First-principles data

Task: estimate the rigid-ion Morse (force field) result for spinel nickel germanate (+2% biaxial strain in the (001) plane, other dimensions held).
Answer: lowest optical phonon at the zone centre (negative if imaginary) 131.6 cm⁻¹

Q: What does PBEsol give for Zn3CdTeSSe2 (space group Amm2)?
A: The lowest optical phonon at the zone centre (negative if imaginary) is 25.21 cm⁻¹.

Task: estimate the AM05 result for IrNiSb (space group P4/nmm).
Answer: density of states within about 0.2 eV of the Fermi level 0.162 states/eV per atom

Q: What does HSE06 give for Sn4CGe3 (space group Amm2)?
A: The density of states within about 0.4 eV of the Fermi level is 0.210 states/eV per atom.